As substituting for N in Zr6NO (R-3) (1 in 4) was studied in PBEsol, where its density of states N(E) averaged over approximately EF ± 0.4 eV equals 0.698 states/eV per atom.
Au5CuBi (P4/mmm) was studied in LDA, where its density of states N(E) averaged over approximately EF ± 0.4 eV equals 0.366 states/eV per atom.
Within SG4, a neutral Sn-on-Nb antisite (site 2 of 2) in SnZrNb2S8 (P2/m) (24-atom cell) is found to have a density of states N(E) averaged over approximately EF ± 0.4 eV of 0.377 states/eV per atom.
Cd_In in monoclinic In1 N1 Ti4 (P21/m) (1-in-4 replacement) was studied in HISS, where its density of states N(E) averaged over approximately EF ± 0.4 eV equals 0.485 states/eV per atom.
Bi_Mg in hexagonal MgB2 (1-in-8 replacement) was studied in LDA, where its density of states N(E) averaged over approximately EF ± 0.4 eV equals 0.214 states/eV per atom.
orthorhombic C6 Mo1 Si4 Zr1 (Pmm2) was studied in r²SCAN, where its density of states N(E) averaged over approximately EF ± 0.4 eV equals 0.181 states/eV per atom.
Mo substituting for Nb (site 3 of 3) in HfNb3CN2 (C2) (1 in 15) was studied in PBEsol, where its density of states N(E) averaged over approximately EF ± 0.4 eV equals 0.406 states/eV per atom.
cubic Al1 Ni4 U1 (F-43m) was studied in PBEsol, where its density of states N(E) averaged over approximately EF ± 0.4 eV equals 1.661 states/eV per atom.
Within HSE12s, Ag_Ni in cubic Ni1 Rh3 (Pm-3m) (1-in-8 replacement) is found to have a density of states N(E) averaged over approximately EF ± 0.4 eV of 0.466 states/eV per atom, a spin polarisation near the Fermi level of -53.12 % and a largest on-site spin moment of 1.535 μB.
Within r2SCAN+D3(BJ), HfZrI4Cl2 (C2) (remark: doubtful) is found to have a density of states N(E) averaged over approximately EF ± 0.4 eV of 0.431 states/eV per atom.
rhombohedral C1 Hf4 N6 Ti3 (R3m) was studied in r²SCAN, where its density of states N(E) averaged over approximately EF ± 0.4 eV equals 0.336 states/eV per atom.
Within r2SCAN+SOC, Y_La in tetragonal As4 Cu3 La2 Pd1 (P-4m2) (1-in-8 replacement) is found to have a density of states N(E) averaged over approximately EF ± 0.4 eV of 0.285 states/eV per atom.
Neutral V_C in tetragonal C1 Co1 Mg1 Ni2 (P4/mmm) (30-site supercell) was studied in HSE12s, where its density of states N(E) averaged over approximately EF ± 0.4 eV equals 0.256 states/eV per atom.
Within HSE06, neutral Si_Ti (site 2 of 4) in monoclinic Ni3 Ru1 Si4 Ti4 (Pm) (24-site supercell) is found to have a density of states N(E) averaged over approximately EF ± 0.4 eV of 0.372 states/eV per atom.
I_Te (site 1 of 3) in trigonal Pt2 Se3 Te3 Ti1 (P3m1) (1-in-12 replacement) was studied in r2SCAN+D3(BJ)-ATM (remark: doubtful: the cell isn't fully relaxed), where its density of states N(E) averaged over approximately EF ± 0.4 eV equals 0.397 states/eV per atom, its spin polarisation near the Fermi level equals 32.09 %, its total spin magnetic moment of the cell equals 1.379 μB and its largest on-site spin moment equals 0.443 μB.
B_C (site 8 of 8) in rhombohedral C4 Hf1 Nb1 V2 (R3m) (B doping level: 12.5%) was studied in PBEsol, where its density of states N(E) averaged over approximately EF ± 0.4 eV equals 0.412 states/eV per atom.
Within r²SCAN, In_Sn in cubic Nb1 Sn1 Ti2 (Fm-3m) (1-in-8 replacement) is found to have a density of states N(E) averaged over approximately EF ± 0.4 eV of 0.749 states/eV per atom.
Within r²SCAN, C substituting for As in CuGeAsTe (R3m) (1 in 7) is found to have a density of states N(E) averaged over approximately EF ± 0.4 eV of 0.286 states/eV per atom.
Au_Pd (next to 3 Pb and 6 Yb) in hexagonal Pb1 Pd1 Yb1 (P-62m) (Au doping level: 16.7%) was studied in LDA (remark: doubtful), where its density of states N(E) averaged over approximately EF ± 0.4 eV equals 0.472 states/eV per atom.
Within optB88-vdW, Nb_Hf in orthorhombic ordered Hf0.5Zr1.5N (Cmmm) (1-in-4 replacement) is found to have a density of states N(E) averaged over approximately EF ± 0.4 eV of 0.501 states/eV per atom.
Within HSE06, Cr_W in hexagonal Rh3 W1 (P63/mmc) (1-in-6 replacement) is found to have a density of states N(E) averaged over approximately EF ± 0.4 eV of 0.521 states/eV per atom, a spin polarisation near the Fermi level of 6.74 %, a total spin magnetic moment of the cell of 2.548 μB and a largest on-site spin moment of 3.263 μB.
Within PBEsol, rhombohedral C2 N3 Ti4 V1 (R3m) is found to have a density of states N(E) averaged over approximately EF ± 0.4 eV of 0.393 states/eV per atom.
Nb2Mn3Ge (P63/mmc) was studied in HSE06, where its density of states N(E) averaged over approximately EF ± 0.4 eV equals 0.559 states/eV per atom, its spin polarisation near the Fermi level equals -8.10 % and its largest on-site spin moment equals 2.953 μB.
Lu substituting for Hf in HfZr3STe7 (P3m1) (1 in 4) was studied in HISS, where its density of states N(E) averaged over approximately EF ± 0.4 eV equals 0.116 states/eV per atom.
Ti3Cu (P4/mmm) was studied in HSE12s (remark: doubtful: the average over energy may be far from the value at the Fermi level itself, and can even change the other way), where its density of states N(E) averaged over approximately EF ± 0.4 eV equals 0.720 states/eV per atom.
Within v2-sregTM, neutral W_Ta (site 1 of 2) in trigonal ordered TaW0.5Mo0.5S4 (P3m1) (48-site supercell) is found to have a density of states N(E) averaged over approximately EF ± 0.4 eV of 0.302 states/eV per atom.
Within r²SCAN, a neutral Pd-on-La antisite (12-fold site) in La2Pd5Ge2 (P4/mmm) (36-atom cell) is found to have a density of states N(E) averaged over approximately EF ± 0.4 eV of 0.500 states/eV per atom.
Neutral V_Si in orthorhombic Mg1 Rh2 Si1 (Cmcm) (24-site supercell) was studied in r²SCAN, where its density of states N(E) averaged over approximately EF ± 0.4 eV equals 0.558 states/eV per atom.
Mn substituting for Ta in TaSi2 (P3212) (1 in 9) was studied in HSE06, where its density of states N(E) averaged over approximately EF ± 0.4 eV equals 0.215 states/eV per atom.
monoclinic C6 Nb2 Sc3 Ta1 (C2/m) was studied in vdW-DF2, where its density of states N(E) averaged over approximately EF ± 0.4 eV equals 0.164 states/eV per atom.
Within r2SCAN+rVV10, O_N (next to 6 Hf) in trigonal ordered Hf1.5Zr0.5N (P-3m1) (1-in-12 replacement) is found to have a density of states N(E) averaged over approximately EF ± 0.4 eV of 0.586 states/eV per atom.
Be_Si in hexagonal Co3 Si1 (P63/mmc) (1-in-6 replacement) was studied in OFR2 (remark: doubtful: the cells may be in different spin or electronic states, so their differences needn't come from the stated change), where its density of states N(E) averaged over approximately EF ± 0.4 eV equals 1.170 states/eV per atom and its total spin magnetic moment of the cell equals 20.94 μB.